Simulation summary

## Ge5SiN8 (space group I-4, No. 82)
PET-MAD-S 1.6 (machine-learned potential) results
formation energy: -0.3 eV/atom

## AgSi3 (space group P-6m2, No. 187)
DFT-PBE results
formation energy: 0.5 eV/atom

## PdNiSn2 (space group Pmc21, No. 26)
PET-OMat-S (machine-learned potential) results
formation energy: -0.3 eV/atom

## Co3Cu3Sn2 (space group R-3m, No. 166)
DFT-PBEsol results
remark: doubtful: it includes the strain energy of another functional's geometry
formation energy: 0.1 eV/atom

## Ti6GaSn (space group P-6m2)
DFT-PBEsol results
formation energy: -0.3 eV/atom

## LaMg2Al3 (space group P6/mmm, No. 191)
DFT-PBEsol results
formation energy: -0.2 eV/atom

## Pt3Cd7 (space group Im-3m, No. 229)
PET-OMAD-S (machine-learned potential) results
formation energy: -0.2 eV/atom

## HfZrN2 (space group P-3m1, No. 164)
DFT-PBE results
remark: doubtful: it includes the strain energy of another functional's geometry
formation energy: -1.9 eV/atom

## Hf3Si3N8 (space group R3, No. 146)
DFT (LDA) results
remark: doubtful: it includes the strain energy of another functional's geometry
formation energy: -1.5 eV/atom

## RbLi2CuS2 (space group P-6m2)
SevenNet-0 (machine-learned potential) results
formation energy: -0.3 eV/atom

## PbAl2ZrO6 (space group Imm2, No. 44)
DFT-PBE results
remark: doubtful: it includes the strain energy of another functional's geometry
formation energy: -2.6 eV/atom

## Pb2HfZrO6 (space group Fm-3m, No. 225)
SCAN results
remark: doubtful: it includes the strain energy of another functional's geometry
formation energy: -2.8 eV/atom

## InAlNSb (space group P3m1, No. 156)
r²SCAN+SOC results
formation energy: -0.1 eV/atom

## Fe3CoZr2O8 (space group C2/c, No. 15)
PBE+U results
formation energy: -2.5 eV/atom

## MoWS4 (space group P-6m2, No. 187)
rev-vdW-DF2 results
formation energy: -1.0 eV/atom

## MoWRh3Co3 (space group P-4m2, No. 115)
DFT-PBE results
formation energy: -0.1 eV/atom

## Ta3Co2NiSi3 (space group P3m1, No. 156)
PET-OMat-S (machine-learned potential) results
formation energy: -0.3 eV/atom

## PbZnTe2 (space group R3m, No. 160)
DFT-r2SCAN results
remark: doubtful: it includes the strain energy of another functional's geometry
formation energy: -0.4 eV/atom

## Ni2SiAl (space group P4/mmm, No. 123)
DFT-PBE results
formation energy: -0.5 eV/atom

## moissanite-6H (silicon carbide), P63mc before relaxation
SCAN results
remark: doubtful: it includes the strain energy of another functional's geometry
formation energy: -0.3 eV/atom
experiment: formation enthalpy -65.2 kJ/mol, or -0.338 eV/atom (6H, 298 K)

## Ba2FeNbO6 (space group P4/mmm)
DFT-PBE results
remark: doubtful: it includes the strain energy of another functional's geometry
formation energy: -2.6 eV/atom

## Hf3GeO8 (space group Pmm2, No. 25)
DFT-PBEsol results
formation energy: -3.1 eV/atom

## Mn4O5 (space group Cmcm)
DFT-PBEsol results
remark: not the ground state; doubtful: it includes the strain energy of another functional's geometry
formation energy: -1.6 eV/atom

## Hf3Se2Te4 (space group P3m1, No. 156)
PBE+D3(BJ) results
formation energy: -1.0 eV/atom

## PbSn4Te5 (space group I4/mmm, No. 139)
DFT-PBEsol results
formation energy: -0.3 eV/atom

## Nb3AlC2 (space group P63/mmc, No. 194)
DFT-PBE results
formation energy: -0.6 eV/atom

## PdWS2Se2 (space group P2/m, No. 10)
r²SCAN+rVV10 results
remark: doubtful: it includes the strain energy of another functional's geometry
formation energy: -0.3 eV/atom

## Na4AsI (space group I4/mmm, No. 139)
DFT-PBE results
formation energy: -0.5 eV/atom

## MoNbSe4 (space group P-6m2, No. 187)
PBE+D3(BJ) results
formation energy: -0.8 eV/atom

## ScNbTe3 (space group R-3, No. 148)
PET-OMAD-S (machine-learned potential) results
formation energy: -0.8 eV/atom

## L12 ScPd3
DFT-PBE results
formation energy: -0.8 eV/atom

## SnMoSe4 (space group P-6m2)
RPBE results
remark: doubtful: it includes the strain energy of another functional's geometry
formation energy: -0.2 eV/atom